DFT results

Formula	Functional	Shortest bond from adsorbate Ti to surface Si [Å]	Shortest bond from adsorbate Ti to surface Ti [Å]	Shortest bond from adsorbate C to surface Si [Å]	C-C bond length within the adsorbate [Å]	Longest Ti-O bond length within the adsorbate [Å]	C-O bond length within the adsorbate [Å]
Ti(CH3CH(CH3)O)(CH3C(CH3)O) adsorbed on Si-terminated C54-TiSi2(111)	rev-vdW-DF2	2.67	3.11	2.02	1.52	1.81	1.42